At the HSE06 on r²SCAN+rVV10 geometries level, layered hexagonal (held flat) Al0.83Sc0.17N with Ga on 8.33% of the cation sites (stress-free, one quasi-random Al36Sc8Ga4N48 cell) (remark: not checked against measurements) shows a ΔE_VBM with respect to the wurtzite phase (aligned at anion sites) of 1.27 eV and a CBM relative to wurtzite CBM (aligned at the anions) of -0.30 eV.
At the HSE06 level, tetragonal (P42/nmc) ZrO2 with Y on 12.5% of the cation sites and compensating vacancies on 3.12% of the O sites, with the dopants filling adjacent cation planes in turn, normal to the polar phase's a axis (unstrained Zr28Y4O62 supercell) (remark: the tetragonal cell is distorted, and is tetragonal only on average) shows an ε_∞ (mean) of 4.57.
At the HSE06 on r²SCAN geometries level, interstitial Co in amorphous HfSiO4 (-1 charge state, Fermi level at the middle of the gap, averaged over supercells using the most stable site in each) (remark: not checked against measurements; a learned potential made the glass; an electronic state is unsure; this method may prefer other sites) shows a solution energy referenced to the isolated Co atom of 0.42 eV.
According to LDA, wurtzite BeO with 25% Mg on the cation sublattice (0 GPa, Be36Mg12O48 quasirandom supercell, single configuration) (remark: not checked against measurements) has a unit-cell edge length a of 2.820 angstrom and a c-axis length of 4.469 angstrom.
According to r²SCAN on r²SCAN+rVV10 geometries, an O atom (bonded to C; one of 5 alike) of intact adsorbed Mo(CO)6 on clean amorphous InGaZnO4 (surface concentration Γ = 0.86 nm⁻²) (remark: one small patch, and a learned potential made the glass) has a Q_Bader of O (ground state) of -1.12 e, a final-state Bader charge of O, including the core-hole charge of -0.66 e, a Bader electron gain ΔN of the adsorbate in response to core ionization (overestimates the transferred charge) of 0.09 and an initial-state ΔBE(O 1s) range across like atoms (max − min) of 0.25 eV.
According to HSE06 at r²SCAN's lattice, the tungsten–hydrogen complex (W(Hf)–H(i)) in monoclinic HfO2 (P21/c) (charge -1, C1 symmetry, local vibrational mode: the highest of 2, mainly a stretch of W-H) has a harmonic frequency ω of 2212 cm⁻¹.
According to B3LYP-D4/C-PCM, the second intermediate in the aqueous cleavage of the Si-O bond of Si(OSiH3)(OH)2-OSiH3 (a cluster model of SiO2) by HF (1 further explicit water, etchant at 1 mol/L, associative path; at this point: adduct) has an interatomic distance r(Si-O) for the bond to the departing group of 1.963 angstrom, an internuclear separation R(Si–F) of the new bond of 1.683 angstrom and an angle between the newly bound group and the leaving group at the reaction center of 178 deg.
At the PBEsol level, rutile-phase TiO2 ((101) film strained 25% of the way to the lattice of WO2, space group P1, the ideal rutile cell's axes) (remark: not checked against measurements; its symmetry isn't settled; undoped rutile TiO2 comes out much too soft) shows an average polar displacement of Ti along a of 0.000 angstrom, an average polar displacement of Ti along b of 0.000 angstrom, a mean Ti polar displacement along the c axis of 0.001 angstrom and a polarization estimated from nominal ionic charges of 0.1 μC/cm2.
According to rev-vdW-DF2, adsorbed CHCH2CHC on Rh(211) (remark: this method missed its lab check) has a formation energy relative to CH4(g) and H2(g) of 3.32 eV.
According to PBEsol, the band of the bend of SiH bonded to three Si (the lower in wavenumber of 2 such; one mode per cell) at the reacting site after the step Si2H5* → SiH* + SiH4(g) (at two bonded surface atoms (Si-Si2H5 and Si-H)) on otherwise H-covered Si(110) (1.3 nm² cell) (remark: not checked against measurements; the product may have lower forms) has an absolute IR intensity A per cell (E-field perpendicular to the surface) of 0.6 km/mol.
According to r2SCAN, tetragonal Bi2O4Pd (I4cm) (cell and coordinates from the r²SCAN meta-GGA) (remark: it has a gap, or nearly one, in some functional, so may be no metal) has a ballistic conductance per unit area across the (001) plane of 0.112 ×10¹⁵ S/m², a ballistic conductance per unit area across the (100) plane of 0.0977 ×10¹⁵ S/m², a ballistic conductance per unit area across the (110) plane of 0.0975 ×10¹⁵ S/m², a ballistic conductance per unit area across the (101) plane of 0.112 ×10¹⁵ S/m² and a ballistic conductance per unit area across the (111) plane of 0.113 ×10¹⁵ S/m².
According to r²SCAN + transition-state theory, interstitial H in amorphous In-Ga-Zn oxide (In:Ga:Zn = 1:3:6) (154-atom sample no. 1) (remark: a learned potential made the glass; the activation energy is too high, to judge by measurements) has a common logarithm of the defect's diffusion coefficient in cm² s⁻¹, charge state +1, 100 °C of -17.1, a common logarithm of the defect's diffusion coefficient in cm² s⁻¹, charge state +1, 200 °C of -13.7, a common logarithm of the defect's diffusion coefficient in cm² s⁻¹, charge state +1, 300 °C of -11.5 and a common logarithm of the defect's diffusion coefficient in cm² s⁻¹, charge state +1, 400 °C of -10.0.